Simulation summary

DFT-PBEsol gives Rh replacing Ti in titanium disilicide in Fddd, #70 (a shortest, b intermediate, c longest) (remark: not checked against measurements) a ΔEf relative to the most stable Rh site (Ti-rich limit set by E_f = 0 for a native defect) of 0.50 eV, a ΔEf relative to the most stable Rh site (Si-rich limit set by E_f = 0 for a native defect) of 0.00 eV and a ΔEf relative to the most stable Rh site (midpoint chemical potentials) of 0.00 eV.
r²SCAN+rVV10 predicts that one Mg atom on free-standing pristine monolayer GaS (remark: this method missed its lab check) has a binding strength at the deepest site, measured from the isolated atom (positive if bound) of 0.13 eV, an energy of the transition state for crossing the sheet, with the free atom as zero of 1.56 eV, a relative energy of the deepest site (zero: Mg atom in its bulk) of 1.68 eV and a transition-state energy for passing through the sheet, relative to bulk Mg of 3.38 eV.
HSE06 + Boltzmann transport with a constant mean free path gives Ni2In3 in P-3m1 (r2SCAN structure) (remark: not checked against measurements) a [ρ(B) − ρ(0)]/ρ(0) (orbital, B ⊥ J, mean of three axes, Bλ = 100 T nm) of 0.98 %, a [ρ(B) − ρ(0)]/ρ(0) (orbital, B ⊥ J, mean of three axes, Bλ = 1000 T nm) of 30 %, an ordinary (orbital) longitudinal magnetoresistance averaged over three axes at a field–mean-free-path product of 100 T nm of 0.45 % and an ordinary (orbital) longitudinal magnetoresistance averaged over three axes at a field–mean-free-path product of 1000 T nm of 9.1 %.
DFT (r2SCAN) gives an In atom (bonded to 4 O and 1 H; to 5 O without the defect; 2.09 Å from the defect) at an O vacancy holding one H (charge -1; as H on metal; the missing O was bonded to 1 In and 2 Zn; nearest metals In at 1.7 Å, Zn at 1.8 Å, Zn at 1.9 Å, Zn at 2.5 Å and Zn at 3.2 Å) in amorphous InGaZnO4 of low density (5.24 g/cm³) (remark: not checked against measurements; a learned potential made the glass; metals trap two of the electrons, and in HSE06 such forms are almost never as stable as charge +1; without the cell's charged background, about 0.2 eV higher per unit of positive charge; with the core hole its sign may differ) an initial-state In 1s binding energy relative to the average for indium in the defect-free film of 0.29 eV and an initial-state ΔBE(In 1s) vs. the same atom without the defect of 0.22 eV.
optB88-vdW//r²SCAN+rVV10 gives the reaction C4H10O3P* + H2O → BuPO3H2 + OH* at a full inhibitor layer of butylphosphonic acid (bound by BuPO3H2 → PC4H10O3* + ½ H2; 5.7 per nm²) on pristine Ru(0001) (cell footprint 1.57 nm²) (remark: r2SCAN+rVV10 missed its lab check on layers' densities and losses; a higher saddle may lie on the way; a lower path may exist; includes a rearrangement of the surface) an activation barrier from the adsorbed state of 1.76 eV.
LAK ΔSCF on r²SCAN geometries predicts that an O atom (neighbours Zn at 1.83 Å (which has 3 O), In at 2.09 Å (5 O), In at 2.11 Å (6 O); 2.98 Å from the defect) at an O vacancy (charge +2; the missing O was bonded to 2 In and 2 Zn; nearest metals Zn at 1.9 Å, In at 2.2 Å, In at 2.3 Å, Zn at 2.5 Å and In at 3.6 Å) in amorphous 3:1:2 indium-gallium-zinc oxide (remark: not checked against measurements; a learned potential made the glass; without the cell's charged background, about 0.2 eV higher per unit of positive charge) has an O 1s core-level binding energy shift relative to the O average in the defect-free film of 0.20 eV.
transition-state theory on rev-vdW-DF2//r²SCAN+rVV10 gives the reaction [C5H9O2]* + HfCp(NMe2)3 → NMe2* + [C5H9O2]Hf(C5H5)(NMe2)2* (HfCp(NMe2)3 = (cyclopentadienyl)tris(dimethylamido)hafnium) at a full inhibitor layer of pivalic acid (bound by tBuCOOH + OH* → C5H9O2* + H2O; 3.3 per nm²) on amorphous HfO2 with 6.7 OH/nm² (10 Pa gas pressure, 1.19 nm² cell) (remark: not checked against measurements; from a constrained structure, not a true saddle; one patch of a glass that a learned potential made; with estimated vibrations) a log10 of the surface reaction rate constant relative to the adsorbed state, k in s⁻¹, T = 250 °C of -21.6.
DFT (r2SCAN) predicts that anti-NiAs-type rhodium monoboride (remark: not checked against measurements) has a Rh s contribution to the projected density of states at the Fermi level of 1 %, a Rh-p fraction of the projected DOS at the Fermi energy of 2 %, a Rh d-state weight in the summed PDOS at EF of 61 %, a B s contribution to the projected density of states at the Fermi level of 10 % and a B-p fraction of the projected DOS at the Fermi energy of 26 %.
PBEsol + Landauer transport predicts that P at the Σ3 (111) symmetric tilt boundary about [1-10] in bcc Mo (interstitial, 1.45 solute atoms/nm²) (remark: the same calculation in r2SCAN missed its lab check on pure metals' clean boundaries; may not be converged) has a solute-induced increase in specific grain boundary resistance of 0.027 fΩ m², a resistance-area product of 0.799 fΩ m², a mean electron reflectivity of 50.0 % and an area-normalized Landauer conductance of 0.6262 ×10¹⁵ S/m².
DFT (r2SCAN) predicts that Se replacing N in beta-silicon nitride in P6_3/m, #176 (at the N site with 3 Si neighbors (average distance 1.73 Å), spin moment 1 μB in the 0 charge state and 0 μB in the -1 charge state) (remark: one charge is never the lowest (negative U); from an extrapolated curve; such barriers missed their lab check, and real ones can be far lower) has a classical activation energy for hole capture at charge -1, from the CC diagram of 0.90 eV.
B3LYP-D4/C-PCM with no outer waters gives the solute H2O2 in liquid H2O (singlet, protonated at O ×2; ligand, in any protonation state: peroxide) a distance from the most positive H to its bonded O atom of 0.975 angstrom and an E_ZPE of 68.7 kJ/mol.
PW6B95-D3(BJ)//ωB97X-D3(BJ) predicts that the bimolecular gas-phase addition step N2H4 + MoO2I2 → MoO(NH2NH)(OH)I2 (remark: not checked against measurements) has a heat of reaction ΔH at 298 K of -50.1 kJ/mol.
HSE06 on r²SCAN+rVV10 geometries predicts that an Ab Bc-stacked BN bilayer at 0° twist (under +1% biaxial strain, stacking listed bottom to top, anions in uppercase) (remark: not checked against measurements) has a calculated VBM–CBM gap of 5.76 eV.
r²SCAN+rVV10 predicts that the reaction Mo(PhEt)2 → C16H19Mo* + H* (by C-H scission; Mo(PhEt)2 = bis(ethylbenzene)molybdenum) at a full inhibitor layer of bis(dimethylamino)dimethylsilane (bound by SiMe2(NMe2)2 → SiC4H12N* + C2H6N*; 1.3 per nm²) on bare W(110) (1.48 nm² cell) (remark: the inhibitors move aside, over an unknown barrier) has a QTAIM charge of the reacting C atom at the transition state of -0.23 e and a QTAIM charge of the reacting H atom at the transition state of -0.14 e.
RPBE-D3//r²SCAN+rVV10 predicts that MeSO3H adsorbed on Si(100)-(2×1), with one H on each dimer atom (coverage 0.85 per nm², intact) (remark: not checked against measurements) has an adsorption energy (negative if bound) of -0.37 eV.
r²SCAN on r²SCAN+rVV10 geometries gives one H2 molecule in MgSiO3 with an amorphous structure (most stable location in one simulation box, center-to-nearest-atom distance in undisturbed glass: 2.43 Å, shortest contact: H···O 2.19 Å) (remark: not checked against measurements; a learned potential made the glass) a ΔE_sol (free gas → dissolved state, negative if exothermic) of -0.04 eV.
rev-vdW-DF2 gives CNH2(ads) on RhAl(110) with Al/Rh termination (remark: this method missed its lab check) a formation energy E_f with respect to gaseous CH4, NH3 and H2 of 1.45 eV.
hybrid DFT (HSE06) predicts that a lone F adatom on free-standing phosphorene-like (puckered) monolayer GeS has a favored charge state with the Fermi energy at the gap centre of -1 e, a highest stable charge state of 1 e and a lower end of the range of stable charges of -1 e.
ωB97M-V//r²SCAN+rVV10 predicts that the reaction O-InMe2* + H2O → O-InMe(OH)* + CH4 (co-reactant's ligand exchange; following O-H* + InMe3 → O-InMe2* + CH4; the grafted In is bonded to one O and one OH of the surface) on hexagonal wurtzite ZnO(0001) surface hydroxylated with 5.6 bridge-bonded OH per nm² (cell cross-section 1.08 nm² parallel to the surface) (remark: not checked against measurements; the polar slab has an unscreened field) has an adsorption energy of the reactant before it reacts (negative values mean binding) of -1.09 eV, an energy of reaction between isolated reactants and isolated products of -1.17 eV, a reaction energy from separated reactants to separated products, best site found of -1.30 eV, an E(adsorbed products) − E(separated reactants), before desorption of -1.47 eV and a desorption energy of the gaseous product of 0.31 eV.
optB88-vdW//r²SCAN+rVV10 gives Mo(C6H6)2 adsorbed on a full inhibitor layer of aniline (bound by aniline → C6H6N* + ½ H2; 4.5 per nm²), less one molecule per cell, on TiN (100), bare (cell footprint 1.78 nm²) (remark: not checked against measurements; a structure isn't fully relaxed) a molecular ΔE_ads (negative for binding) of -0.98 eV.
DFT (r2SCAN) predicts that shear displacement of 1/2[11-1] across the (112) slip plane in CuPd in Pm-3m, #221 (remark: not checked against measurements) has an unstable stacking fault energy γ_usf with relaxation only normal to the slip plane of 495 mJ/m², a u_max/u_slip on the γ-line, with relaxation only perpendicular to the slip plane of 0.5, a maximum restoring stress, relaxation along the plane normal only of 6.49 GPa and a generalized stacking fault energy (GSFE) at the end of the slip path, relaxed only normal to the fault plane of 207 mJ/m².
hybrid DFT (HSE06) gives Mo replacing Zr in tetragonal zirconium dioxide a nearest-neighbour Mo–O distance, charge state +2 of 1.79 angstrom, a Mo off-site displacement, q = +2 of 0.00 angstrom, a nearest-neighbour Mo–O distance, charge state +1 of 1.87 angstrom, a Mo off-site displacement, q = +1 of 0.00 angstrom, a nearest-neighbour Mo–O distance, charge state 0 of 2.00 angstrom and a Mo off-site displacement, q = 0 of 0.01 angstrom.
ωB97M-V//PBE0-D3(BJ) gives the gas-phase reaction Sn(tBu)(NMe2)3 + NH3 → Sn(tBu)(NH2)(NMe2)2 + HNMe2 (remark: not checked against measurements; the barrier from the reactants' complex may be much higher) a ΔH^‡ at 298 K for one step, referenced to isolated reactants of 43.1 kJ/mol, a Gibbs free energy of activation at 298 K and 1 bar (one step, relative to separated reactants) of 93 kJ/mol, a Gibbs free energy of activation at 500 K and 1 bar (one step, relative to separated reactants) of 126 kJ/mol and a Gibbs free energy of activation at 700 K and 1 bar (one step, relative to separated reactants) of 157 kJ/mol.
DFT (r2SCAN) gives C bound to the Si vacancy in ruthenium monosilicide in Pm-3m, #221 (C adjacent to 1 Si and 4 Ru) a shortest C-Si interatomic distance of 1.81 angstrom, a shortest C-Ru interatomic distance of 2.09 angstrom and an off-centre distance of carbon from the closest ideal silicon site (vacated) of 1.46 angstrom.